[r2SCAN+rVV10 with HSE06 band edges] Fm-3m LiCl(100) on Pm-3m Sr3BiN(110), fit 2: E_v(LiCl) - E_v(Sr3BiN) = -5.03 eV, E_c(LiCl) - E_c(Sr3BiN) = 2.14 eV
[r2SCAN+rVV10 with HSE06 band edges] cubic ZnTe(110) covered by cubic BaSnO3(100): E_v(BaSnO3) - E_v(ZnTe) = -2.52 eV, E_c(BaSnO3) - E_c(ZnTe) = -1.97 eV
[r2SCAN+rVV10 with HSE06 band edges] rhombohedral LiRhO2(10-14) covered by cubic PbF2(110): E_v(PbF2) - E_v(LiRhO2) = -2.12 eV, E_c(PbF2) - E_c(LiRhO2) = -0.0692 eV
[r2SCAN+rVV10 with HSE06 band edges] trigonal TiS2(0001) covered by hexagonal CdBr2(0001) [4H polytype]: E_v(CdBr2) - E_v(TiS2) = -1.69 eV, E_c(CdBr2) - E_c(TiS2) = 1.59 eV
[r2SCAN+rVV10 with HSE06 band edges] cubic AlP(110) covered by SiC(110) (F-43m): E_v(SiC) - E_v(AlP) = -0.311 eV, E_c(SiC) - E_c(AlP) = -0.352 eV
[r2SCAN+rVV10 with HSE06 band edges] orthorhombic As2O5(100) covered by trigonal Cs2PtC2(10-10): E_v(Cs2PtC2) - E_v(As2O5) = 2.18 eV, E_c(Cs2PtC2) - E_c(As2O5) = -0.0943 eV
[r2SCAN+rVV10 with HSE06 band edges] tetragonal BaSrTi2O6(110) [perovskite (100)] covered by cubic KMgF3(100): E_v(KMgF3) - E_v(BaSrTi2O6) = -3.91 eV, E_c(KMgF3) - E_c(BaSrTi2O6) = 2.59 eV
[r2SCAN+rVV10 with HSE06 band edges] cubic Ge(100) covered by cubic ZnGa2O4(100): E_v(ZnGa2O4) - E_v(Ge) = -3.57 eV, E_c(ZnGa2O4) - E_c(Ge) = 0.179 eV
[r2SCAN+rVV10 with HSE06 band edges] R-3m YOF(0001) on P21/m PbTi3O7(001): E_v(YOF) - E_v(PbTi3O7) = -0.794 eV, E_c(YOF) - E_c(PbTi3O7) = 2.58 eV
[r2SCAN+rVV10 with HSE06 band edges] rhombohedral SbI3(10-11) covered by hexagonal CdSe(11-20): E_v(CdSe) - E_v(SbI3) = 0.204 eV, E_c(CdSe) - E_c(SbI3) = -0.528 eV
[r2SCAN+rVV10 with HSE06 band edges] tetragonal BaTiO3(110) covered by orthorhombic BiInO3(100): E_v(BiInO3) - E_v(BaTiO3) = 0.218 eV, E_c(BiInO3) - E_c(BaTiO3) = 0.772 eV
[r2SCAN+rVV10 with HSE06 band edges] tetragonal Sm2O2Te(103) covered by rhombohedral RbLuS2(10-14) (remark: 4f levels left out): E_v(RbLuS2) - E_v(Sm2O2Te) = -1.19 eV, E_c(RbLuS2) - E_c(Sm2O2Te) = 0.0167 eV